{"formula": "Lu2SbPO8", "sg": "P-42m, tetragonal", "xc": "WC", "remark": "doubtful: the cell and its end members may not have kept one structure", "ΔH_mix relative to LuPO4 (P4/nbm) and LuSbO4 (P4/nbm) [meV atom⁻¹]": 50.83}